Relaxed structures from a DFT study of these cases:
- S on C's site with added H near the interface of SiO2 on 4H-SiC(11-20)
- S on C's site near the interface of SiO2 on 4H-SiC(11-20)

They can include metastable forms and reference structures, such as a clean host or a free molecule. Learned potentials proposed many of the starting structures, and made any amorphous part.

A periodic cell (C79H5O57SSi106, charge +1), relaxed in r2SCAN:
248
Lattice="10.6618 0 0 0 10.0772 0 0.455 0.5969 26.1351" pbc="T T T"
C 8.113 2.124 0.508
Si 2.82 0.168 0.6
C 2.84 2.089 0.571
C 4.569 7.09 0.634
Si 6.362 7.637 0.649
C 6.433 9.533 0.623
Si 8.135 0.225 0.704
Si 4.586 5.199 0.691
C 10.066 7.232 0.724
C 1.101 9.524 0.735
Si 1.037 2.648 0.763
Si 6.344 2.739 0.753
C 0.953 4.544 0.763
C 6.354 4.611 0.798
Si 9.94 5.364 0.762
Si 1.191 7.681 0.867
Si 9.041 2.744 2.118
Si 0.147 0.187 2.205
Si 5.469 0.164 2.156
C 5.482 2.053 2.246
Si 3.719 2.683 2.166
C 3.707 4.567 2.22
C 7.292 7.123 2.208
Si 3.74 7.727 2.225
Si 9.069 7.786 2.215
C 3.696 9.631 2.175
C 9.037 9.673 2.215
C 0.141 2.071 2.257
C 9.049 4.635 2.25
Si 1.934 5.178 2.268
Si 7.271 5.239 2.288
C 2.005 7.049 2.353
Si 2.826 0.185 3.724
Si 8.155 0.212 3.742
C 2.82 2.077 3.726
C 8.16 2.105 3.708
Si 6.405 7.749 3.746
C 1.054 9.626 3.747
C 6.384 9.633 3.715
Si 1.039 2.698 3.78
Si 6.378 2.7 3.765
C 1.044 4.579 3.804
C 6.376 4.589 3.799
Si 4.605 5.216 3.759
Si 9.937 5.23 3.785
C 4.638 7.116 3.753
C 9.942 7.131 3.766
Si 1.062 7.737 3.803
Si 0.165 0.187 5.289
Si 5.496 0.186 5.266
C 0.16 2.078 5.317
C 5.495 2.08 5.304
Si 3.717 2.703 5.271
Si 9.049 2.712 5.274
C 3.719 4.593 5.303
C 9.05 4.599 5.318
Si 1.944 5.223 5.319
Si 7.275 5.227 5.317
C 1.953 7.118 5.332
C 7.285 7.123 5.295
Si 3.73 7.744 5.279
Si 9.055 7.753 5.295
C 3.721 9.632 5.268
C 9.046 9.644 5.285
Si 2.836 0.191 6.804
Si 8.166 0.194 6.82
C 2.833 2.085 6.82
C 8.164 2.088 6.827
Si 1.054 2.707 6.847
Si 6.387 2.707 6.836
Si 4.615 5.226 6.833
Si 9.946 5.23 6.843
C 4.622 7.12 6.817
C 9.948 7.126 6.838
Si 6.395 7.75 6.822
Si 1.062 7.75 6.848
C 1.058 9.638 6.834
C 6.39 9.637 6.816
C 1.059 4.596 6.861
C 6.39 4.597 6.859
Si 3.731 7.752 8.33
C 3.729 9.639 8.341
Si 0.171 0.195 8.372
Si 5.506 0.192 8.352
C 0.169 2.089 8.399
C 5.503 2.088 8.384
Si 3.724 2.711 8.354
Si 9.056 2.711 8.369
C 3.732 4.599 8.383
C 9.061 4.6 8.385
Si 1.954 5.229 8.388
Si 7.287 5.231 8.383
C 1.957 7.127 8.39
C 7.286 7.125 8.371
Si 9.061 7.754 8.363
C 9.058 9.641 8.364
C 2.831 2.088 9.885
C 8.171 2.09 9.921
Si 1.058 2.713 9.939
Si 6.394 2.707 9.922
C 1.073 4.602 9.939
C 6.404 4.603 9.943
Si 4.627 5.224 9.915
Si 9.959 5.23 9.908
C 4.631 7.121 9.876
C 9.959 7.124 9.9
Si 1.057 7.758 9.913
Si 6.41 7.761 9.895
C 1.064 9.646 9.916
C 6.402 9.642 9.9
Si 2.834 10.283 9.865
Si 8.183 10.271 9.901
Si 3.642 7.828 11.26
Si 3.71 2.677 11.422
C 7.333 7.131 11.438
Si 9.123 7.764 11.438
C 9.087 9.647 11.434
C 3.72 9.661 11.392
Si 5.507 10.27 11.431
C 5.501 2.087 11.471
C 10.835 2.103 11.515
Si 9.067 2.712 11.452
C 3.739 4.568 11.457
C 9.083 4.603 11.459
Si 1.967 5.229 11.474
Si 7.311 5.232 11.463
C 1.948 7.129 11.467
Si 0.2 10.276 11.477
C 2.791 2.051 12.908
C 8.163 2.073 12.995
Si 6.405 2.682 13.018
Si 4.621 4.983 13.032
Si 10.01 5.252 12.966
C 10.006 7.131 12.988
Si 6.603 7.858 12.963
C 1.075 9.637 13.021
C 6.429 9.686 12.966
Si 2.858 10.238 13.005
Si 8.197 10.263 12.967
Si 1.081 2.739 13.072
C 1.136 4.646 13.056
C 6.434 4.582 13.062
S 4.574 7.138 13.078
Si 1.135 7.774 13.076
C 3.83 9.728 14.398
C 5.437 2.089 14.534
Si 3.61 2.507 14.463
Si 9.047 2.725 14.458
C 9.094 4.619 14.493
Si 7.386 5.332 14.476
C 7.338 7.184 14.527
Si 9.108 7.727 14.508
C 9.077 9.574 14.459
Si 5.496 10.274 14.543
C 10.795 2.037 14.617
C 3.755 4.47 14.61
Si 2.041 5.361 14.614
Si 10.806 10.208 14.555
C 2.008 7.237 14.686
Si 3.539 8.247 15.3
H 8.574 9.953 15.357
H 2.947 2.116 15.718
O 5.663 2.791 15.808
O 1.016 4.985 15.828
O 9.78 6.923 15.823
O 4.865 7.369 15.825
O 6.318 9.555 15.812
Si 10.09 5.3 15.934
O 0.589 9.461 15.945
O 8.509 2.344 15.977
O 0.396 2.426 16.03
Si 4.939 4.253 16.016
O 6.493 5.067 15.995
Si 6.38 7.935 15.97
Si 1.373 8.075 16.31
H 6.724 5.665 16.749
O 2.854 8.598 16.744
Si 9.739 2.791 16.973
O 9.625 4.425 17.228
O 4.329 4.597 17.44
O 7.029 7.396 17.389
O 0.926 7.231 17.629
O 9.737 2.062 18.377
Si 7.031 8.049 18.931
Si 4.405 4.275 19.036
O 5.569 8.736 18.978
O 8.364 8.971 19.025
Si 1.354 7.659 19.143
O 3.907 2.783 19.294
O 2.934 7.959 19.301
O 5.968 4.412 19.408
O 0.397 8.929 19.446
O 3.663 10.371 19.55
O 3.5 5.317 19.839
Si 4.163 8.877 19.784
Si 9.258 2.148 19.922
O 7.708 2.557 19.99
Si 9.604 9.248 20.066
Si 3.237 1.659 20.23
O 1.117 6.423 20.166
O 7.163 7.039 20.168
O 1.64 1.89 20.274
O 9.486 0.695 20.54
Si 6.796 3.714 20.625
O 10.132 3.179 20.795
Si 2.326 5.638 20.918
O 7.689 4.835 21.344
O 4.462 8.548 21.34
Si 0.948 2.869 21.364
O 9.525 8.387 21.409
O 1.747 4.263 21.499
Si 7.129 6.316 21.626
O 5.756 3.176 21.702
O 3.685 1.692 21.779
O 2.975 6.503 22.123
O 5.598 6.312 22.151
Si 4.351 7.319 22.388
Si 4.952 2.159 22.648
O 0.98 2.184 22.84
O 8.037 6.949 22.801
Si 8.898 8.316 22.882
O 5.86 0.891 22.995
O 7.91 9.536 23.202
Si 7.148 0.667 23.943
O 8.046 2.023 23.912
O 4.42 7.91 23.884
O 4.514 2.897 24.002
O 10.042 3.744 24.034
O 10.105 8.268 23.964
Si 0.85 3.087 24.178
O 2.21 3.988 24.336
O 7.6 4.562 24.424
Si 8.639 3.293 24.728
Si 3.639 3.666 25.104
Si 3.976 8.362 25.36
Si 10.311 8.986 25.394
O 6.459 10.508 25.412
O 4.325 5.095 25.508
Si 7.789 5.801 25.487
O 7.477 7.429 25.461
O 0.984 9.956 25.506
O 3.88 10 25.457
O 9.164 10.127 25.518
O 0.751 2.444 25.663
H 6.018 2.906 25.727
O 9.4 5.653 25.659
O 2.492 7.746 25.687
H 1.935 5.533 26.026

A periodic cell (C79H5O57SSi106, charge +2, net moment 1 μB), relaxed in HSE06:
248
Lattice="10.6618 0 0 0 10.0772 0 0.455 0.5969 26.1351" pbc="T T T"
C 8.108 2.124 0.529
Si 2.808 0.168 0.617
C 2.835 2.088 0.582
C 6.422 9.533 0.631
Si 8.124 0.225 0.724
Si 4.579 5.2 0.71
C 4.558 7.09 0.651
C 10.059 7.234 0.748
Si 6.352 7.634 0.668
Si 1.034 2.651 0.769
Si 6.338 2.742 0.766
C 0.947 4.546 0.778
C 6.345 4.611 0.82
Si 9.934 5.366 0.782
C 1.087 9.528 0.75
Si 1.182 7.685 0.892
Si 9.031 2.745 2.127
Si 0.137 0.19 2.216
Si 5.459 0.164 2.162
Si 3.709 2.683 2.172
C 3.697 4.567 2.236
C 7.283 7.124 2.226
Si 3.731 7.729 2.237
Si 9.057 7.788 2.23
C 3.686 9.632 2.19
C 9.028 9.674 2.233
C 0.13 2.073 2.263
C 5.471 2.052 2.256
C 9.038 4.636 2.266
Si 1.925 5.179 2.279
Si 7.262 5.241 2.302
C 1.998 7.048 2.373
Si 2.813 0.187 3.73
Si 8.14 0.216 3.749
C 2.806 2.078 3.732
C 8.146 2.107 3.715
C 6.372 9.635 3.725
Si 1.026 2.7 3.781
Si 6.365 2.701 3.767
C 1.031 4.581 3.813
C 6.362 4.591 3.809
Si 4.593 5.219 3.764
Si 9.926 5.233 3.792
C 4.628 7.118 3.766
C 9.931 7.133 3.781
Si 1.049 7.74 3.811
Si 6.393 7.752 3.755
C 1.042 9.628 3.758
Si 0.149 0.191 5.287
Si 5.48 0.19 5.265
C 0.143 2.081 5.319
C 5.478 2.082 5.306
Si 3.701 2.706 5.268
Si 9.033 2.716 5.27
C 3.703 4.596 5.308
C 9.035 4.602 5.323
Si 1.931 5.226 5.318
Si 7.261 5.231 5.316
C 1.94 7.121 5.342
C 7.271 7.126 5.306
Si 3.715 7.747 5.282
Si 9.04 7.757 5.298
C 3.707 9.635 5.277
C 9.031 9.647 5.293
Si 2.816 0.195 6.8
Si 8.147 0.2 6.816
C 2.813 2.088 6.819
C 8.144 2.092 6.825
Si 1.036 2.712 6.837
Si 6.369 2.713 6.824
Si 4.599 5.231 6.827
Si 9.93 5.235 6.837
C 4.606 7.124 6.825
C 9.932 7.131 6.843
Si 1.044 7.755 6.845
Si 6.378 7.755 6.821
C 1.041 9.642 6.836
C 6.373 9.641 6.821
C 1.041 4.601 6.861
C 6.371 4.601 6.856
Si 5.485 0.2 8.344
Si 3.704 2.718 8.339
Si 3.71 7.756 8.327
C 3.711 9.643 8.348
Si 0.15 0.202 8.358
C 0.146 2.094 8.392
C 5.48 2.094 8.373
Si 9.035 2.718 8.353
C 3.71 4.605 8.379
C 9.04 4.606 8.379
Si 1.934 5.235 8.377
Si 7.268 5.239 8.365
C 1.939 7.131 8.392
C 7.266 7.132 8.377
Si 9.041 7.76 8.357
C 9.037 9.647 8.365
C 2.807 2.097 9.877
C 8.146 2.097 9.909
Si 1.033 2.722 9.919
Si 6.374 2.717 9.89
C 1.05 4.609 9.929
C 6.379 4.613 9.921
Si 4.604 5.231 9.897
Si 9.937 5.238 9.891
C 4.608 7.128 9.884
C 9.936 7.131 9.899
Si 1.034 7.763 9.898
Si 6.385 7.769 9.891
C 6.379 9.649 9.902
C 1.043 9.653 9.908
Si 2.809 10.293 9.851
Si 8.158 10.281 9.888
Si 3.618 7.825 11.26
C 5.473 2.093 11.439
Si 3.687 2.688 11.399
Si 9.043 2.723 11.427
C 3.712 4.584 11.449
C 9.053 4.613 11.439
Si 7.287 5.254 11.419
C 7.299 7.153 11.444
Si 9.085 7.77 11.423
C 3.706 9.663 11.398
C 9.058 9.653 11.428
Si 5.493 10.283 11.418
Si 10.824 10.29 11.44
C 10.807 2.111 11.494
Si 1.936 5.234 11.455
C 1.922 7.135 11.466
C 2.764 2.055 12.898
Si 6.391 2.721 12.938
Si 9.975 5.25 12.943
Si 2.781 10.249 12.937
C 8.139 2.084 12.976
Si 1.039 2.743 13.045
C 1.1 4.643 13.033
C 6.402 4.601 12.987
Si 4.59 5.01 13.012
C 9.949 7.132 12.974
Si 1.044 7.777 13.024
Si 6.592 7.864 12.992
C 1.024 9.645 12.984
C 6.43 9.704 12.988
Si 8.205 10.276 12.965
S 4.563 7.185 13.117
C 3.86 9.696 14.294
Si 3.591 2.601 14.417
Si 9.032 2.722 14.441
Si 7.378 5.285 14.386
H 2.909 7.588 14.377
Si 5.522 0.361 14.459
C 5.422 2.212 14.465
C 9.075 4.601 14.474
C 7.351 7.146 14.511
Si 9.102 7.719 14.527
C 9.061 9.573 14.484
Si 10.79 10.228 14.528
C 10.777 2.047 14.592
C 3.71 4.51 14.598
Si 1.978 5.351 14.585
C 1.915 7.227 14.618
H 8.554 9.946 15.384
H 3.007 2.061 15.667
O 5.736 2.913 15.685
O 0.981 4.995 15.81
O 9.759 6.912 15.827
O 6.367 5.295 15.855
Si 10.056 5.298 15.927
Si 4.316 8.913 15.902
O 0.738 9.527 15.864
O 8.509 2.323 15.954
O 0.383 2.436 15.979
Si 4.95 4.327 15.984
O 5.721 9.799 15.991
Si 6.464 7.017 16.129
O 4.901 7.389 16.052
Si 1.627 8.216 16.224
O 3.008 8.943 16.791
Si 9.735 2.782 16.953
O 9.609 4.408 17.205
O 4.367 4.575 17.427
O 7.175 7.242 17.527
O 1.192 7.338 17.505
O 9.75 2.047 18.345
O 5.603 8.671 18.945
Si 4.465 4.266 19.031
Si 7.078 8.005 18.996
Si 1.433 7.677 19.086
O 8.381 8.954 19.063
O 3.921 2.796 19.291
O 2.988 8.026 19.315
O 6.022 4.375 19.405
O 0.392 8.867 19.391
O 3.816 10.396 19.588
O 3.588 5.346 19.807
Si 4.246 8.882 19.825
Si 9.309 2.136 19.906
O 7.766 2.55 20.011
O 1.193 6.395 20.042
Si 9.639 9.226 20.077
Si 3.3 1.664 20.252
O 1.699 1.848 20.288
O 7.166 7.064 20.274
O 9.561 0.684 20.509
Si 6.845 3.703 20.639
O 10.202 3.175 20.743
Si 2.383 5.64 20.857
Si 1.005 2.868 21.342
O 1.812 4.26 21.427
O 7.712 4.834 21.371
O 9.571 8.397 21.436
O 4.551 8.525 21.361
O 5.803 3.162 21.71
Si 7.148 6.301 21.703
O 3.722 1.72 21.802
O 2.994 6.519 22.067
O 5.623 6.291 22.24
Si 4.371 7.304 22.412
Si 4.989 2.174 22.675
O 1.001 2.227 22.832
O 8.081 6.947 22.845
Si 8.926 8.324 22.904
O 5.882 0.901 23.029
O 7.929 9.538 23.216
O 8.064 2.018 23.949
O 4.377 7.905 23.9
Si 7.171 0.664 23.97
O 4.532 2.923 24.015
O 10.125 8.282 23.989
O 10.042 3.747 24.052
Si 0.855 3.105 24.183
O 2.215 4 24.351
O 7.601 4.556 24.457
Si 8.647 3.295 24.757
Si 3.642 3.671 25.117
Si 3.958 8.361 25.379
Si 10.308 8.992 25.421
O 6.47 10.502 25.433
O 4.32 5.097 25.534
Si 7.787 5.798 25.513
O 7.468 7.421 25.489
O 0.974 9.962 25.546
O 3.872 9.996 25.483
O 9.154 10.122 25.544
O 0.758 2.453 25.663
H 6.013 2.906 25.74
O 9.394 5.65 25.684
O 2.477 7.75 25.715
H 1.925 5.539 26.04

A periodic cell (C79H5O57SSi106, charge +1), relaxed in HSE06:
248
Lattice="10.6618 0 0 0 10.0772 0 0.455 0.5969 26.1351" pbc="T T T"
C 8.113 2.12 0.533
Si 2.816 0.161 0.617
C 2.841 2.081 0.584
C 4.567 7.084 0.648
C 6.429 9.529 0.631
Si 8.131 0.22 0.725
Si 4.586 5.194 0.71
C 10.069 7.228 0.745
Si 6.36 7.629 0.664
C 1.095 9.52 0.747
Si 1.04 2.643 0.771
Si 6.344 2.737 0.77
C 0.954 4.539 0.78
C 6.352 4.607 0.822
Si 9.941 5.36 0.784
Si 1.193 7.677 0.887
Si 9.04 2.738 2.131
Si 0.147 0.181 2.216
Si 5.469 0.156 2.164
Si 3.717 2.675 2.175
C 3.706 4.559 2.235
C 7.294 7.117 2.221
Si 3.741 7.721 2.235
Si 9.069 7.781 2.229
C 3.695 9.624 2.188
C 9.037 9.667 2.233
C 5.48 2.045 2.259
C 0.139 2.065 2.265
C 9.048 4.628 2.268
Si 1.934 5.171 2.28
Si 7.272 5.235 2.304
C 2.008 7.04 2.369
Si 2.825 0.178 3.731
C 2.817 2.069 3.732
C 8.157 2.099 3.717
C 6.383 9.626 3.723
Si 8.152 0.207 3.751
Si 1.037 2.691 3.785
Si 6.376 2.693 3.772
C 1.042 4.572 3.814
C 6.375 4.582 3.81
Si 4.605 5.21 3.765
Si 9.938 5.224 3.795
C 4.64 7.109 3.76
C 9.944 7.124 3.777
Si 1.062 7.731 3.811
Si 6.406 7.743 3.753
C 1.054 9.62 3.756
Si 0.163 0.181 5.291
Si 5.494 0.18 5.268
C 0.156 2.071 5.32
C 5.491 2.072 5.309
Si 3.714 2.696 5.272
Si 9.046 2.706 5.276
C 3.717 4.585 5.306
C 9.049 4.592 5.323
Si 1.944 5.216 5.322
Si 7.275 5.22 5.32
C 1.954 7.111 5.338
C 7.287 7.116 5.299
Si 3.73 7.737 5.28
Si 9.055 7.747 5.298
C 3.72 9.625 5.272
C 9.045 9.637 5.29
Si 2.832 0.184 6.801
Si 8.163 0.188 6.818
C 2.828 2.077 6.818
C 8.159 2.081 6.827
Si 1.051 2.701 6.845
Si 6.384 2.701 6.835
Si 4.615 5.218 6.829
Si 9.945 5.224 6.842
C 4.623 7.112 6.813
C 9.949 7.12 6.838
Si 1.062 7.743 6.848
Si 6.395 7.743 6.819
C 1.056 9.631 6.835
C 6.388 9.63 6.815
C 1.057 4.589 6.861
C 6.388 4.59 6.856
Si 3.721 2.704 8.345
Si 3.732 7.742 8.32
C 3.728 9.629 8.338
Si 5.503 10.264 8.345
C 0.163 2.082 8.395
C 5.498 2.081 8.382
Si 9.051 2.706 8.363
C 3.729 4.592 8.376
C 9.058 4.594 8.379
Si 1.953 5.222 8.383
Si 7.285 5.224 8.374
C 1.959 7.119 8.388
C 7.287 7.119 8.365
Si 9.06 7.747 8.357
C 9.054 9.634 8.359
Si 0.166 10.267 8.365
Si 2.827 10.275 9.848
C 2.825 2.077 9.872
C 8.165 2.085 9.912
Si 1.052 2.708 9.93
Si 6.391 2.705 9.914
C 1.071 4.596 9.93
C 6.402 4.599 9.924
Si 4.626 5.213 9.902
Si 9.957 5.223 9.899
C 4.632 7.115 9.861
C 9.961 7.117 9.889
Si 1.055 7.749 9.904
Si 6.413 7.753 9.887
C 1.06 9.639 9.909
C 6.397 9.636 9.89
Si 8.178 10.268 9.888
Si 3.639 7.808 11.24
Si 3.705 2.67 11.399
Si 9.061 2.712 11.441
C 3.73 4.553 11.436
C 9.081 4.6 11.443
Si 7.307 5.221 11.446
C 7.342 7.125 11.421
Si 9.128 7.755 11.423
C 9.082 9.64 11.416
C 3.713 9.655 11.389
Si 5.507 10.275 11.411
C 5.495 2.083 11.466
C 10.829 2.1 11.504
Si 1.962 5.219 11.462
C 1.948 7.122 11.459
Si 10.848 10.276 11.457
C 2.783 2.063 12.896
C 6.425 9.682 12.944
Si 2.799 10.282 12.943
Si 8.198 10.263 12.942
C 8.163 2.068 12.98
Si 6.411 2.686 13.015
C 1.129 4.647 13.04
C 6.44 4.57 13.009
Si 4.624 4.917 13.015
Si 9.996 5.249 12.957
S 4.607 7.054 13.023
C 10.011 7.131 12.971
Si 6.628 7.84 12.955
C 1.059 9.638 13.009
Si 1.065 2.747 13.061
Si 1.134 7.766 13.065
H 4.322 8.983 13.484
C 3.905 9.609 14.261
Si 3.62 2.546 14.446
Si 9.042 2.742 14.444
C 9.059 9.569 14.432
C 9.079 4.627 14.471
Si 7.328 5.31 14.503
C 7.343 7.179 14.509
Si 9.102 7.717 14.49
Si 10.769 10.222 14.53
Si 5.574 10.294 14.542
C 10.787 2.047 14.606
C 5.439 2.087 14.551
C 3.751 4.45 14.604
Si 2.042 5.345 14.599
C 2.019 7.234 14.68
Si 3.53 8.194 15.334
H 8.554 9.946 15.328
H 2.95 1.976 15.633
O 5.563 2.718 15.848
O 1.007 4.994 15.801
O 6.435 5.066 15.845
O 9.816 6.937 15.792
O 4.859 7.377 15.831
O 6.309 9.526 15.79
Si 10.077 5.302 15.908
O 0.557 9.474 15.909
O 8.512 2.345 15.957
O 0.387 2.429 15.996
Si 5.023 4.281 16.008
Si 6.403 7.885 15.989
Si 1.339 8.1 16.29
O 2.815 8.708 16.683
Si 9.736 2.803 16.954
O 9.64 4.429 17.204
O 4.333 4.584 17.412
O 7.083 7.537 17.408
O 0.95 7.274 17.624
O 9.74 2.083 18.359
Si 7.056 8.123 18.942
Si 4.41 4.298 19.004
O 5.586 8.792 19.03
Si 1.373 7.705 19.14
O 8.375 9.06 19.078
O 3.916 2.81 19.294
O 2.954 8.007 19.265
O 5.953 4.434 19.433
O 0.406 8.964 19.443
O 3.659 10.407 19.56
O 3.488 5.338 19.796
Si 4.168 8.921 19.8
Si 9.277 2.197 19.908
O 7.729 2.6 19.984
Si 9.631 9.311 20.09
Si 3.251 1.7 20.237
O 1.14 6.474 20.162
O 7.202 7.094 20.163
O 1.657 1.931 20.287
O 9.54 0.761 20.552
Si 6.805 3.745 20.625
O 10.154 3.24 20.762
Si 2.343 5.666 20.895
O 7.69 4.876 21.336
Si 0.956 2.917 21.357
O 9.571 8.464 21.441
O 4.422 8.594 21.361
O 1.754 4.306 21.496
Si 7.15 6.363 21.606
O 5.809 3.18 21.732
O 3.712 1.731 21.781
O 5.624 6.382 22.141
O 3.001 6.511 22.106
Si 4.355 7.35 22.389
Si 4.976 2.18 22.659
O 0.975 2.233 22.833
O 8.068 6.977 22.784
Si 8.917 8.344 22.894
O 5.866 0.907 23.029
O 7.916 9.546 23.236
O 4.403 7.91 23.897
Si 7.154 0.676 23.97
O 8.056 2.023 23.953
O 4.519 2.912 24.012
O 10.11 8.276 23.989
O 10.042 3.753 24.069
Si 0.852 3.103 24.188
O 2.212 3.996 24.363
O 7.603 4.559 24.457
Si 8.644 3.296 24.76
Si 3.643 3.665 25.118
Si 3.97 8.357 25.373
Si 10.313 8.985 25.418
O 6.468 10.512 25.44
O 4.326 5.089 25.535
Si 7.79 5.795 25.515
O 7.473 7.416 25.483
O 0.983 9.952 25.541
O 3.879 9.991 25.482
O 9.166 10.121 25.548
O 0.76 2.444 25.667
H 6.018 2.908 25.741
O 9.398 5.649 25.689
O 2.489 7.744 25.709
H 1.932 5.531 26.042

A periodic cell (C79H5O57SSi106, net moment 1 μB), relaxed in HSE06:
248
Lattice="10.6618 0 0 0 10.0772 0 0.455 0.5969 26.1351" pbc="T T T"
C 8.111 2.12 0.534
Si 2.815 0.159 0.621
C 2.839 2.081 0.585
C 4.566 7.083 0.648
C 6.428 9.529 0.634
Si 8.13 0.219 0.731
Si 4.585 5.193 0.716
C 10.067 7.227 0.745
Si 6.359 7.628 0.669
C 1.094 9.519 0.748
Si 1.038 2.643 0.776
Si 6.342 2.737 0.775
C 0.952 4.538 0.781
C 6.351 4.606 0.825
Si 9.939 5.359 0.79
Si 1.191 7.676 0.89
Si 9.038 2.737 2.138
Si 0.146 0.179 2.222
Si 5.468 0.155 2.171
Si 3.715 2.674 2.181
C 3.704 4.558 2.236
C 7.293 7.117 2.221
Si 3.74 7.72 2.241
Si 9.068 7.78 2.235
C 3.694 9.623 2.187
C 9.037 9.666 2.233
C 5.478 2.043 2.259
C 0.137 2.063 2.265
C 9.046 4.628 2.269
Si 1.933 5.169 2.286
Si 7.27 5.234 2.311
C 2.006 7.039 2.367
Si 2.824 0.175 3.736
C 2.815 2.068 3.732
C 8.155 2.097 3.717
C 6.382 9.626 3.724
Si 8.151 0.205 3.757
Si 1.035 2.689 3.79
Si 6.374 2.692 3.778
C 1.041 4.57 3.814
C 6.373 4.581 3.811
Si 4.603 5.21 3.773
Si 9.937 5.223 3.801
C 4.638 7.108 3.759
C 9.942 7.123 3.776
Si 1.062 7.729 3.816
Si 6.404 7.742 3.76
C 1.052 9.618 3.755
Si 0.162 0.177 5.298
Si 5.491 0.178 5.277
C 0.154 2.067 5.318
C 5.49 2.071 5.309
Si 3.712 2.696 5.279
Si 9.045 2.704 5.283
C 3.717 4.585 5.307
C 9.047 4.591 5.323
Si 1.944 5.215 5.328
Si 7.272 5.22 5.327
C 1.953 7.11 5.334
C 7.284 7.115 5.299
Si 3.73 7.735 5.291
Si 9.053 7.745 5.305
C 3.718 9.623 5.269
C 9.045 9.635 5.288
Si 2.837 0.184 6.807
Si 8.162 0.183 6.823
C 2.826 2.077 6.815
C 8.158 2.079 6.826
Si 1.05 2.698 6.847
Si 6.383 2.701 6.842
Si 4.613 5.226 6.838
Si 9.946 5.223 6.846
C 4.617 7.116 6.818
C 9.948 7.118 6.834
Si 6.388 7.741 6.828
C 1.056 9.629 6.836
C 6.389 9.629 6.814
C 1.056 4.583 6.858
C 6.387 4.59 6.857
Si 1.062 7.738 6.853
C 3.736 9.638 8.324
Si 5.5 10.264 8.347
C 0.163 2.082 8.39
C 5.5 2.08 8.382
Si 3.718 2.699 8.352
Si 9.054 2.705 8.366
C 3.729 4.588 8.376
C 9.06 4.592 8.379
Si 1.953 5.219 8.384
Si 7.287 5.226 8.379
C 1.95 7.104 8.373
C 7.29 7.119 8.362
Si 9.063 7.745 8.362
Si 3.715 7.755 8.356
C 9.053 9.632 8.355
Si 0.162 10.267 8.374
C 4.658 7.097 9.849
C 2.822 2.066 9.868
C 8.17 2.08 9.911
Si 1.059 2.703 9.93
Si 6.396 2.703 9.915
C 1.072 4.591 9.93
C 6.408 4.591 9.922
Si 4.632 5.214 9.906
Si 9.963 5.231 9.9
C 9.971 7.121 9.884
Si 6.413 7.746 9.89
Si 1.094 7.762 9.908
C 1.046 9.649 9.91
C 6.397 9.634 9.892
Si 2.83 10.235 9.854
Si 8.18 10.262 9.891
Si 3.554 7.878 11.097
Si 3.705 2.665 11.393
Si 9.065 2.71 11.44
C 3.732 4.547 11.435
C 9.084 4.598 11.441
Si 7.309 5.222 11.443
C 7.349 7.122 11.42
Si 9.132 7.753 11.419
C 9.082 9.636 11.418
C 3.726 9.696 11.406
Si 5.506 10.279 11.419
C 5.501 2.087 11.463
C 10.83 2.099 11.506
Si 1.965 5.218 11.466
C 1.927 7.103 11.477
Si 10.845 10.275 11.453
C 2.782 2.065 12.897
Si 6.609 7.827 12.948
C 6.43 9.676 12.945
Si 2.808 10.284 12.944
Si 8.197 10.253 12.941
C 8.163 2.063 12.979
Si 6.41 2.686 13.01
C 1.128 4.638 13.044
C 6.443 4.568 13.008
Si 4.629 4.945 13.008
Si 10 5.247 12.953
S 4.596 7.062 12.97
C 10.011 7.128 12.972
C 1.063 9.635 13.008
Si 1.065 2.743 13.061
Si 1.138 7.759 13.059
H 4.302 8.969 13.482
C 3.903 9.601 14.268
Si 3.622 2.55 14.438
Si 9.042 2.738 14.438
C 9.063 9.567 14.434
C 5.438 2.082 14.546
C 9.081 4.623 14.469
Si 7.329 5.31 14.496
C 7.344 7.177 14.507
Si 9.101 7.715 14.482
Si 10.775 10.215 14.525
Si 5.572 10.286 14.532
C 10.786 2.04 14.605
C 3.755 4.452 14.599
Si 2.044 5.34 14.593
C 2.018 7.228 14.68
Si 3.535 8.177 15.325
H 8.559 9.944 15.33
H 2.956 1.986 15.63
O 5.564 2.715 15.846
O 1.01 4.993 15.803
O 6.441 5.061 15.846
O 9.817 6.935 15.791
O 4.863 7.366 15.841
O 6.308 9.522 15.79
Si 10.079 5.301 15.899
O 0.567 9.474 15.912
O 8.511 2.347 15.957
O 0.388 2.425 15.998
Si 5.025 4.281 15.992
Si 6.404 7.881 15.976
Si 1.342 8.092 16.278
O 2.821 8.683 16.686
Si 9.737 2.807 16.945
O 9.644 4.431 17.203
O 4.342 4.579 17.408
O 7.083 7.541 17.407
O 0.944 7.28 17.626
O 9.737 2.091 18.357
Si 7.06 8.126 18.932
Si 4.415 4.301 18.994
O 5.591 8.799 19.039
Si 1.374 7.711 19.133
O 8.378 9.064 19.081
O 3.925 2.814 19.3
O 2.956 8.008 19.275
O 5.953 4.441 19.441
O 0.413 8.972 19.451
O 3.658 10.411 19.561
O 3.487 5.338 19.788
Si 4.17 8.925 19.8
Si 9.277 2.203 19.903
O 7.728 2.603 19.992
Si 9.634 9.317 20.088
Si 3.254 1.704 20.237
O 1.14 6.48 20.16
O 7.207 7.096 20.157
O 1.661 1.939 20.288
O 9.542 0.768 20.55
Si 6.804 3.75 20.629
O 10.155 3.245 20.761
Si 2.345 5.672 20.887
O 7.69 4.881 21.339
Si 0.956 2.925 21.356
O 9.574 8.474 21.443
O 4.422 8.604 21.365
O 1.754 4.314 21.493
Si 7.152 6.37 21.601
O 5.809 3.187 21.738
O 3.715 1.731 21.782
O 5.626 6.39 22.137
O 3.005 6.514 22.099
Si 4.356 7.356 22.388
Si 4.976 2.183 22.663
O 0.976 2.241 22.831
O 8.069 6.985 22.778
Si 8.917 8.351 22.894
O 5.868 0.911 23.031
O 7.915 9.552 23.234
O 4.4 7.911 23.898
Si 7.155 0.68 23.975
O 8.057 2.027 23.953
O 4.515 2.913 24.014
O 10.108 8.28 23.99
O 10.04 3.754 24.069
Si 0.852 3.108 24.19
O 2.213 4 24.36
O 7.604 4.561 24.459
Si 8.643 3.298 24.768
Si 3.641 3.665 25.125
Si 3.968 8.356 25.378
Si 10.31 8.986 25.423
O 6.468 10.513 25.441
O 4.327 5.089 25.535
Si 7.789 5.795 25.522
O 7.471 7.416 25.483
O 0.978 9.954 25.541
O 3.876 9.991 25.481
O 9.161 10.122 25.547
O 0.761 2.446 25.665
H 6.019 2.912 25.742
O 9.397 5.649 25.691
O 2.485 7.746 25.706
H 1.93 5.531 26.043
